HSE predicts that a Ta–Sr defect pair (Ta_Hf–Sr_Hf) in polar orthorhombic HfO2 (Pca21) (charge 0, spin 1/2, about C1 symmetry, nucleus: O with 3 Hf at 2.03 to 2.14 Å, 4.55 Å from the atom with the most spin) (remark: this charge is never the stable one; the electron may be partly the host's own) has a principal component of A(¹⁷O) with the smallest absolute value of 0.14 MHz, a ¹⁷O A-tensor eigenvalue of intermediate magnitude of 0.23 MHz, a ¹⁷O A-tensor eigenvalue of largest magnitude of -8.05 MHz and a core-polarization contribution to the ¹⁷O isotropic hyperfine coupling constant of 2.21 MHz.
HSE predicts that a N–N defect pair (N_O–N_O) in bixbyite Y2O3 (charge +3, spin 1/2, about C1 symmetry, nucleus: O with 4 Y at 2.15 to 2.39 Å, 4.01 Å from the atom with the most spin) has a principal component of A(¹⁷O) with the smallest absolute value of 0.53 MHz, a ¹⁷O A-tensor eigenvalue of intermediate magnitude of 0.78 MHz, a ¹⁷O A-tensor eigenvalue of largest magnitude of -3.83 MHz and a core-polarization contribution to the ¹⁷O isotropic hyperfine coupling constant of 1.13 MHz.
HSE predicts that a vanadium-on-Zr substitution in baddeleyite (ZrO2) (charge -1, spin 1, about C1 symmetry, nucleus: O with 2 Zr at 2.03 to 2.05 Å and 1 V at 2.05 Å, 2.05 Å from the atom with the most spin) has a principal component of A(¹⁷O) with the smallest absolute value of 0.65 MHz, a ¹⁷O A-tensor eigenvalue of intermediate magnitude of -1.19 MHz, a ¹⁷O A-tensor eigenvalue of largest magnitude of 2.80 MHz and a core-polarization contribution to the ¹⁷O isotropic hyperfine coupling constant of -0.45 MHz.
HSE gives a Ru-on-Ti substitution (Ru_Ti) in tetragonal SrTiO3 (charge 0, spin 1, about C1 symmetry, nucleus: O with 1 Ru at 1.90 Å, 1 Ti at 2.07 Å and 3 Sr at 2.65 to 2.77 Å, 1.9 Å from the atom with the most spin) (remark: some of the distortion may be the host's own) a principal component of A(¹⁷O) with the smallest absolute value of 9.83 MHz, a ¹⁷O A-tensor eigenvalue of intermediate magnitude of -14.2 MHz, a ¹⁷O A-tensor eigenvalue of largest magnitude of -15.3 MHz and a core-polarization contribution to the ¹⁷O isotropic hyperfine coupling constant of 12.8 MHz.
HSE predicts that interstitial Mo in α-Al2O3 (R-3c) (charge +2, spin 1, about S6 symmetry, nucleus: O with 4 Al at 1.86 to 1.99 Å, 3.3 Å from the atom with the most spin, mean of 6 alike) has a principal component of A(¹⁷O) with the smallest absolute value of -0.05 MHz, a ¹⁷O A-tensor eigenvalue of intermediate magnitude of 0.53 MHz, a ¹⁷O A-tensor eigenvalue of largest magnitude of 0.74 MHz and a core-polarization contribution to the ¹⁷O isotropic hyperfine coupling constant of 0.00 MHz.
HSE predicts that an Ir-on-Ti substitution (Ir_Ti) in rutile TiO2 (P42/mnm) (charge +2, spin 3/2, about D2h symmetry, nucleus: O with 1 Ir at 1.90 Å and 2 Ti at 2.06 Å, 1.9 Å from the atom with the most spin, mean of 4 alike) has a principal component of A(¹⁷O) with the smallest absolute value of -7.02 MHz, a ¹⁷O A-tensor eigenvalue of intermediate magnitude of 8.36 MHz, a ¹⁷O A-tensor eigenvalue of largest magnitude of -22.0 MHz and a core-polarization contribution to the ¹⁷O isotropic hyperfine coupling constant of 12.0 MHz.
HSE gives an Os-on-Sn substitution (Os_Sn) in rutile SnO2 (P42/mnm) (charge +1, spin 3/2, about D2h symmetry, nucleus: O with 3 Sn at 2.05 to 2.08 Å, 3.79 Å from the atom with the most spin, mean of 4 alike) a principal component of A(¹⁷O) with the smallest absolute value of -2.24 MHz, a ¹⁷O A-tensor eigenvalue of intermediate magnitude of -2.65 MHz, a ¹⁷O A-tensor eigenvalue of largest magnitude of -3.98 MHz and a core-polarization contribution to the ¹⁷O isotropic hyperfine coupling constant of 0.50 MHz.
HSE gives F on O's site next to Fe on Ga's site in beta-Ga2O3 (C2/m) (charge +1, spin 5/2, on the O site with 3 Ga at a mean 1.91 Å and the Ga site with 6 O at a mean 2.00 Å, about C1 symmetry, nucleus: O with 2 Ga at 1.84 to 1.96 Å and 1 Fe at 1.93 Å, 1.93 Å from the atom with the most spin) a principal component of A(¹⁷O) with the smallest absolute value of -9.76 MHz, a ¹⁷O A-tensor eigenvalue of intermediate magnitude of -12.8 MHz, a ¹⁷O A-tensor eigenvalue of largest magnitude of -18.9 MHz and a core-polarization contribution to the ¹⁷O isotropic hyperfine coupling constant of 3.95 MHz.
HSE predicts that a vacancy–Ti defect pair (V_Mg–Ti_Mg) in B1 MgO (charge +1, spin 1/2, about Cs symmetry, nucleus: O with 6 Mg at 2.08 to 2.15 Å, 2.96 Å from the atom with the most spin) (remark: HSE06, which gave the structure, may spread the hole too far) has a principal component of A(¹⁷O) with the smallest absolute value of 2.44 MHz, a ¹⁷O A-tensor eigenvalue of intermediate magnitude of 2.47 MHz, a ¹⁷O A-tensor eigenvalue of largest magnitude of -8.67 MHz and a core-polarization contribution to the ¹⁷O isotropic hyperfine coupling constant of 2.89 MHz.
HSE gives a H–Ti defect pair (H_i–Ti_Hf) in zircon-type HfSiO4 (charge 0, spin 1/2, about C1 symmetry, nucleus: O with 1 Si at 1.61 Å, 1 Ti at 2.03 Å and 1 Hf at 2.20 Å, 2.03 Å from the atom with the most spin) a principal component of A(¹⁷O) with the smallest absolute value of 0.53 MHz, a ¹⁷O A-tensor eigenvalue of intermediate magnitude of 7.84 MHz, a ¹⁷O A-tensor eigenvalue of largest magnitude of 8.92 MHz and a core-polarization contribution to the ¹⁷O isotropic hyperfine coupling constant of 1.20 MHz.
HSE predicts that an Y–Al defect pair (Y_Hf–Al_Zr) in ordered Hf0.5Zr0.5O2 (Pc) (polar orthorhombic phase, Hf and Zr in alternate (001) planes, charge -1, spin 1/2, about C1 symmetry, nucleus: O with 1 Al at 1.92 Å, 1 Zr at 2.40 Å and 1 Y at 2.43 Å, with the most spin) (remark: this charge is never the stable one) has a principal component of A(¹⁷O) with the smallest absolute value of 73.4 MHz, a ¹⁷O A-tensor eigenvalue of intermediate magnitude of 74.8 MHz, a ¹⁷O A-tensor eigenvalue of largest magnitude of -297 MHz and a core-polarization contribution to the ¹⁷O isotropic hyperfine coupling constant of 106 MHz.